Calculated properties

When K on Si's site in RuSi [Pm-3m] is calculated with DFT (r2SCAN), the Bader charge of K is 0.47 e, the magnetic moment of K is 0 μB, the relaxation volume is 8.9 Å³, the shortest K-Ru distance is 2.68 Å and the shortest K-Si distance is 2.94 Å.
When K incorporated on the Ni sublattice (KNi) in trinickel silicide [Pm-3m] is calculated with DFT (r2SCAN), the Bader charge of K is 0.46 e, the magnetic moment of K is 0 μB, the relaxation volume is 17.5 Å³, the shortest K-Ni distance is 2.59 Å and the shortest K-Si distance is 2.73 Å.
When vacancy-assisted K migration in tungsten disilicide [I4/mmm] (replacing silicon, with a silicon-site vacancy as its partner) is calculated with DFT (r2SCAN), the Bader charge of K (in the lowest state) is 0.46 e, the magnetic moment of K (in the lowest state) is 0 μB, the relaxation volume (in the lowest state) is 8.7 Å³, the shortest K-W distance (in the lowest state) is 2.41 Å and the shortest K-Si distance (in the lowest state) is 2.66 Å.